* Cl substituting for Al at the coincidence interface of Al-terminated θ-CuAl2(001) with Ti(0001), one solute atom per 1.08 nm², matched at 3:15 surface cells, rotated by 15°, Ti strained by 0.1% and -3.6%: r2SCAN meta-GGA (remark: not checked against measurements; an idealized interface, with no sites tried inside the Ti; the partner has distorted; the host has moments that may be an artifact; the interface was relaxed in a higher electronic state) E_seg at the most stable segregation site, relative to a substitutional site in bulk CuAl₂ (negative if bound) -1.50 eV
* tetragonal (P4mm) KNbO₃(001) sandwiched between short-circuited Rh(001) electrodes, 17 cation planes thick, ending in KO, fcc Rh strained to fit the film, abrupt single-domain model: LDA on r2SCAN+rVV10 geometries (remark: the same calculation in r2SCAN+rVV10 missed its lab check; a band edge is near the Fermi level in r2SCAN+rVV10, so carriers may spill into the film; includes any change in the interface's bonding) Δφ_Bn on switching P from pointing toward the electrode to pointing away from it 0.57 eV
* Al₃Ti (titanium trialuminide) [I4/mmm], stoichiometric crystal, D022 structure: r2SCAN + transition-state theory with r2SCAN vibrations (remark: this method missed its lab check on diffusion in compounds; uses lower magnetic states in which it wasn't relaxed; a lower path may exist) local Arrhenius slope −k_B ∂ln D/∂(1/T) at 300 °C for net-transport, non-tracer D of whole formula units along c 5.36 eV, log10[D_f.u. (cm² s⁻¹)] for net mass transport, not tracer diffusion, at 100 °C, ∥ c -70.2, log10[D_f.u. (cm² s⁻¹)] for net mass transport, not tracer diffusion, at 300 °C, ∥ c -45.0, log10[D_f.u. (cm² s⁻¹)] for net mass transport, not tracer diffusion, at 400 °C, ∥ c -38.0, D_0 for net transport of whole formula units (not tracer), ∥ c 100 cm²/s, activation volume of the effective mass-transport diffusion coefficient of complete formula units, non-tracer, ∥ c 1.25 atomic volumes
* the aqueous conversion of [GeCl3(OH)2]⁻ (trigonal bipyramidal, singlet) to [GeCl3(OH)2(H2O)]⁻ (octahedral, singlet), balanced by liquid water: ωB97M-V/SMD//B3LYP-D4 with no outer waters (remark: not checked against measurements) ΔG⦵ at 25 °C 27.3 kJ/mol
* bare (110) face of RuAl, C atom (bonded to 3 H and Ga) of intact adsorbed GaMe3, coverage 1.00 per nm²: RPBE ΔSCF on r2SCAN+rVV10 geometries (remark: its lab check passed, but had no case like this; at best metastable, as a reacted form is lower) Fermi-referenced C 1s XPS binding energy calibrated to a single measured peak 283.29 eV
* amorphous SiO₂ with a surface OH density of 4.1 nm⁻², band of the antisymmetric Si-O stretch of O bonded to two Si (one mode per cell) at the reacting site after the step O-H* + SiMe3Cl → O-SiMe2Cl* + CH4, 1.5 nm² cell: rev-vdW-DF2 (remark: not checked against measurements; one small patch, and a learned potential made the glass; the product may have lower forms) infrared intensity per cell for polarization perpendicular to the surface 220 km/mol
* Ru(0001) slab with an ordered (2×2) overlayer of O adatoms in threefold hcp positions (¼ monolayer), surface O atom (bonded to Ru, and to B of the adsorbate; 0.9 Å above the adsorbate-free surface's top heavy atom) beside reacted BCl3 (split into BCl2 (on O and Ru) and Cl (on Ru)), coverage 0.99 per nm²: RPBE ΔSCF on r2SCAN+rVV10 geometries (remark: its lab check passed, but had no case like this; other products may be lower) Fermi-referenced O 1s XPS binding energy calibrated to a single measured peak 530.46 eV
* H₃PO₄-mediated hydrolytic cleavage of the Si–Si bond of the silicon model cluster Si(OH)₃-SiH₃ in water, 3 further explicit waters, etchant at 1 mol/L, associative path: PBE0-D3(BJ)/SMD//B3LYP-D4 (remark: this method missed its lab check; the change with temperature is unreliable) log₁₀(k_TST/s⁻¹) per bond (80 °C, [etchant] = 1 M) -3.2, log₁₀(k_TST/s⁻¹) per bond (160 °C, [etchant] = 1 M) -2.0
* clean (111) facet of Cu, reaction Ru(tmm)(CO)3 → Ru(tmm)(CO)2* + CO* (Ru(tmm)(CO)3 = tricarbonyl(trimethylenemethane)ruthenium) at a full inhibitor layer of iodoethane (bound by EtI → C2H5* + I*; 2.7 per nm²), 1.48 nm² cell, gas at 10 Pa: transition-state theory on r2SCAN+rVV10 (remark: not checked against measurements; from a constrained structure, not a true saddle; with estimated vibrations) activation energy for reaction out of the adsorbed state from the Arrhenius equation at 250 °C 1.22 eV, log10 of the prefactor of the reaction from the adsorbed state in s⁻¹ at 250 °C 13.0, log10 of the rate constant from the adsorbed state in s⁻¹ at 250 °C 1.3, log10(k_−1/s⁻¹) for the reverse step at 250 °C 4.7, log10 of the site-normalised forward rate (s⁻¹) at 250 °C, reverse step neglected -8.7
* amorphous phase of In-Ga-Zn-O with 2:2:1 cation stoichiometry, Ga atom (bonded to 4 O; 2.32 Å from the defect) at interstitial H (charge +1; as a hydroxyl; nearest metals Ga at 2.3 Å, Ga at 2.5 Å, Ga at 2.6 Å, In at 2.7 Å and In at 3.5 Å): r2SCAN meta-GGA (remark: such values missed their lab check; a learned potential made the glass; includes a lasting rearrangement of the glass) nuclear quadrupole coupling constant C_Q of ⁷¹Ga 14.4 MHz, EFG asymmetry parameter η 0.54
* amorphous phase of In-Ga-Zn-O with 1:2:1 cation stoichiometry, O atom (bonded to 2 In and 1 Ga; 3.37 Å from the defect) at an O vacancy (charge 0; the missing O was bonded to 1 In and 2 Ga; nearest metals In at 1.6 Å, Ga at 1.7 Å, Ga at 2.1 Å, Ga at 3.5 Å and Ga at 3.7 Å): r2SCAN meta-GGA (remark: not checked against measurements; a learned potential made the glass; with the core hole its sign may differ) initial-state chemical shift of the O 1s binding energy from its mean in the defect-free film -0.70 eV, initial-state oxygen 1s core-electron binding energy minus that of the same atom without the defect -0.05 eV
* aqueous oxidation of the Si-H bond of SiH(SiH3)2-H (a cluster model of silicon) by H2O2 with F⁻, 3 further explicit waters, etchant at 1 mol/L, its parts already together, multistep oxidation: LC-ωPBE-D3(BJ)/SMD//B3LYP-D4 (remark: this method missed its lab check; the change with temperature is unreliable) base-10 logarithm of the per-bond Eyring rate in s⁻¹ at 80 °C and a pre-associated etchant concentration of 1 mol L⁻¹ -10.3
* benzotriazole adsorbed on bare θ-TaN(0001), ending in Ta, coverage 1.12 per nm², intact: r2SCAN+rVV10 (remark: this method missed its lab check; the surface is metastable, as it has a lower form) E_slab+ads − E_slab − E_ads,free -5.56 eV
* V_O near the SiO₂/4H-SiC interface, polar (0001) and (000-1) faces, 3.5 Å into the amorphous SiO2 from interface 1, the Si face, (0001), of 4H-SiC against SiO2, total charge 0, reaction: Si-Si + H2 → Si-H + H-Si: r2SCAN meta-GGA (remark: one path at one site in one model; not checked against measurements) energy of the reaction-path starting point relative to the neutral site and H₂ at infinite separation 0.26 eV, E_TS relative to neutral site + H₂(g) 1.95 eV, energy of the reaction-path end point relative to the neutral site and H₂ at infinite separation -1.03 eV
* isolated Co⁰–W⁰ atom pair, lowest electronic state found, head-on collision, by centre-of-mass energy: scalar-relativistic LDA (remark: not checked against measurements; lacks spin-orbit coupling, which matters here) turning-point distance for a collision energy of 1 eV 1.531 angstrom, turning-point distance for a collision energy of 3 eV 1.487 angstrom, turning-point distance for a collision energy of 10 eV 1.386 angstrom, turning-point distance for a collision energy of 30 eV 1.241 angstrom, turning-point distance for a collision energy of 100 eV 1.040 angstrom
* α-calcium fluoride, Niᵢ: r2SCAN meta-GGA (remark: the guest may have taken a host atom's site) Bader charge of the Ni atom in charge state -1 -0.44 e
* gas-phase reaction Sn(NEtMe)4 → SnH(NEtMe)3 + MeN=CHMe: PBE0-D3(BJ) (remark: not checked against measurements) enthalpy of activation at 298 K (one step) 209.4 kJ/mol, one-step activation entropy at 298 K and 1 bar -7 J/(mol K)
* HF/fluorinated In₂O₃(111) (bixbyite, 2.3 HF per nm² adsorbed on a surface with 3.4 bridging F per nm²), 1.78 nm² cell: r2SCAN+rVV10 (remark: a rebuilt layer, which a real surface needn't reach) Q_Bader (mean, before modification) of surface O that ends up bonded to 1 added H -1.25 e, average Bader charge on surface O atoms with 1 added H, after surface modification -1.26 e, d_bb(O–In), mean over intact back bonds, before modification, surface O bonded to 1 added H 2.151 angstrom, final mean length of surviving O–In back bonds at surface O coordinated by 1 added H 2.182 angstrom
* reaction LaOF(g) + e⁻ → LaF(g) + O⁻(g): ωB97M-V//ωB97X-D3(BJ) (remark: not checked against measurements; spin-contaminated) thermodynamic threshold energy at 0 K 5.79 eV
* AlN (aluminum nitride) [P6₃mc], ordered substitutional alloy with C occupying 1/8 of the Al sites, wurtzite structure, neutral Al7CN8 cell of symmetry P3m1, in tension along [0001], other stresses relaxed: r2SCAN meta-GGA (remark: run without spin, though a magnetic state lies lower at the highest stress) stored elastic energy at 8.4% elongation 66.7 meV/atom
* HCl on hydroxylated monoclinic HfO₂(001) with 7.6 bridging OH per nm², coverage 0.95 per nm², reacted: split into Cl (on Hf) and H (on O), 1 Cl-H bond opened: rev-vdW-DF2//r2SCAN+rVV10 (remark: not checked against measurements; other products may be lower) reactive adsorption energy relative to the gas-phase molecule (negative = exothermic) -1.35 eV
* CH₃C adsorbate on Al-terminated γ-TiAl (110): r2SCAN+rVV10//rev-vdW-DF2 (remark: the same calculation in rev-vdW-DF2 missed its lab check; the slab's lower magnetic state isn't used) ΔE_f [CH₄(g)/H₂(g) reference] 1.62 eV
* CF₃C(O)₂CHC(CF₃)O(a) → CHC(CF₃)O(a) + CF₃C(O)O(a) on the rhodium (211) surface: r2SCAN+rVV10//rev-vdW-DF2 (remark: not checked against measurements; the slab's lower magnetic state isn't used) reaction energy at infinite separation of the adsorbed species -0.85 eV
* BN [F-43m], As on B's site, neutral, 1e20 defects/cm³, 300 K, relaxation-time approximation: PBEsol (partly with r2SCAN force constants) + T-matrix and Boltzmann transport (remark: the same calculation in r2SCAN missed its lab check; from a small supercell, whose images affect the defect strongly) vibrational frequency below which modes carry 50% of the phonon heat flux 7.0 THz, phonon mean free path Λ corresponding to a normalized cumulative thermal conductivity of 50% 88 nm
* ion-pair production in the gas phase (e + RhCl(CO)₂ → CO⁺ + RhCl(CO)⁻ + e): ωB97M-V//ωB97X-D3(BJ) (remark: not checked against measurements) thermodynamic threshold energy at 0 K 13.13 eV
* a free-standing (-111) film of 5 cation layers cut from monoclinic (P21/c) ZrO2, 1×2 cell, bare: r2SCAN+rVV10 (remark: not checked against measurements) mean nearest-neighbor cation–anion distance in cation layer 1 from the surface (two-face average) 2.122 angstrom, mean nearest-neighbor cation–anion distance in cation layer 2 from the surface (two-face average) 2.143 angstrom, mean nearest-neighbor cation–anion distance in cation layer 3 from the surface (two-face average) 2.142 angstrom
* zircon-type hafnium silicate, nearest-neighbor V_O–V_O pair, charge -3, spin 1/2, about C1 symmetry, nucleus: Si with 4 O at 1.59 to 1.64 Å, 3.21 Å from the atom with the most spin: HSE06 hybrid DFT Voronoi spin population of the atom 0.006 electrons, s-projected spin magnetization within the atom's PAW sphere 0.002 electrons, spin-up minus spin-down p occupation in the atom's PAW sphere 0.003 electrons, d-projected spin magnetization within the atom's PAW sphere 0.001 electrons
* CH₄ adsorbate on the clean (0001) surface of cobalt, coverage 1.19 per nm², intact: r2SCAN+rVV10 (remark: this method missed its lab check) E_slab+ads − E_slab − E_ads,free -0.16 eV
* tetragonal (P42/nmc) ZrO₂:Tm with Tm at a cation-site fraction of 18.8% and compensating V_O at an O-site fraction of 4.69%, stress-free, one quasi-random Zr26Tm6O61 cell: HSE06 hybrid DFT (remark: the same calculation in r2SCAN+rVV10 missed its lab check; the tetragonal cell is distorted, and is tetragonal only on average; nearer to cubic than to tetragonal) mean static relative permittivity at constant strain 29.9, smallest principal component of the clamped static dielectric tensor 27.5, second-largest principal static permittivity at constant strain 29.7, largest principal low-frequency dielectric constant, clamped (fixed strain) 32.4
* AlN (wurtzite), Zr content 6.25% of cation sites, compensating cation vacancies 2.08% of cation sites, (0001) film at +1% biaxial strain, one quasi-random Al44Zr3N48 cell: DFT (PBEsol) (remark: the same calculation in HSE06 missed its lab check) calculated electronic band gap (counting any defect levels) 2.46 eV
* isolated B⁰–Hg⁰ atom pair, lowest electronic state found, classical scattering by the repulsive part of the potential, Hg striking B at rest, by laboratory energy: scalar-relativistic r2SCAN (remark: not checked against measurements) S_n at 1956 eV 519 eV Å², S_n at 5867 eV 912 eV Å², S_n at 19556 eV 1470 eV Å², S_n at 58668 eV 1990 eV Å²
* a-InGaO (In:Ga = 3:1), In atom (bonded to 6 O at 2.10 to 2.25 Å), defect-free, quenched sample 3: LAK on r2SCAN geometries (remark: such values missed their lab check, which had only other elements; a learned potential made the glass) ¹¹⁵In NMR quadrupolar coupling parameter C_Q 132 MHz